Task: estimate the ωB97M-V/SMD//B3LYP-D4 result for the aqueous cleavage of the Si-O bond of SiF3-OSi(OH)3 (a cluster model of SiO2) by H2O2 (keeping its O-O bond) (3 further explicit waters, etchant at 1 mol/L, associative path) (remark: this method missed its lab check).
Answer: ΔG‡(25 °C, largest rise from reactants or any earlier minimum) 56.1 kJ mol⁻¹, log10 of the Eyring rate constant per bond (s⁻¹) at 25 °C and 1 M etchant 3.0 and per-bond log_10(k_TST/L mol⁻¹ s⁻¹) at 25 °C in the dilute limit 3.0

Task: estimate the PBEsol on HSE06 geometries result for vanadium on the Mg site in periclase (MgO) (charge +1, spin 1, about D4h symmetry, nucleus: O with 1 V at 2.02 Å and 5 Mg at 2.13 to 2.21 Å, 2.02 Å from the atom with the most spin, mean of 4 alike) (remark: the sign means little, as η is near 1).
Answer: CQ(¹⁷O) -1.23 MHz

Q: What does LC-ωPBE give for a Si dangling bond (backed by two Si and one Ge, a model of the Pb1 centre) near the interface of SiO2 on Si0.5Ge0.5(001) pseudomorphic to Si (1.0 Å into the Si0.5Ge0.5 from interface 1, total charge 0, reaction: Si• + HCl → Si-Cl + H) (remark: one path at one site in one model; a route with other bond changes is lower; not checked against measurements)?
A: The apparent activation energy relative to the separated neutral dangling bond and gas-phase HCl is 2.06 eV.

Q: What does HISS give for an Al vacancy in the near-interface region of SiO2 on polar-face Al0.25Ga0.75N (0.6 Å into the Al0.25Ga0.75N from interface 1, the metal face, (0001), of Al0.25Ga0.75N against SiO2, at a site bonded to 3 N + 1 O) (remark: one site in one model; shallow levels aren't counted; the defect moves or rebonds away from this site; includes a wider rearrangement of the stack)?
A: The lowest-energy charge state with the Fermi level at the Al0.25Ga0.75N valence band edge is 4 e and the favored charge state under n-type-limit conditions, EF = EC of Al0.25Ga0.75N is -3 e.

Task: estimate the r²SCAN result for Au diffusing interstitially in sphalerite (ZnS) (path: the lowest for long-range travel, charge +1) (remark: not checked against measurements).
Answer: lowest principal component of the activation elastic dipole tensor, transition state minus the orientation average of the ground state (positive if the crystal expands) -6.5 eV, ΔP2 (ΔP1 ≤ ΔP2 ≤ ΔP3), principal values of the saddle-point elastic dipole minus the orientation-averaged ground-state dipole, positive = expansive -3.3 eV and highest principal value of the activation elastic dipole tensor (saddle point minus orientation-averaged ground state, positive for expansion) 2.9 eV

Task: estimate the RPBE on r²SCAN geometries result for B_Nb substitutional defect in amorphous NbN (site-averaged) (remark: not checked against measurements; a learned potential made the glass; sites were chosen for an easy hop of the host's atom).
Answer: hopping barrier to a neighbouring vacant Nb site 1.16 eV

Q: What does r²SCAN give for the F-Ge pair (F_O–Ge_Si) in α-quartz SiO2 (lowest-energy structure taken separately for each charge) (remark: not checked against measurements)?
A: The lowest eigenvalue of the elastic dipole tensor in charge state -1, with the Fermi level at the VBM (positive for lattice expansion) is -1.3 eV, the elastic dipole tensor, middle principal component, q = -1, EF at VBM, positive if the defect expands the lattice is -0.2 eV and the maximum eigenvalue of the elastic dipole tensor Pij for q = -1 and EF = E_VBM (positive = expansive) is 5.7 eV.

Q: What does PBEsol at r²SCAN's lattice give for N on O's site next to Na on Zn's site in wurtzite ZnO (space group P63mc) (charge +4, C1 symmetry) (remark: further local modes may be missing)?
A: The interatomic distance d_N–O from the defect N, averaged over 2 adjacent O atoms is 1.260 Å.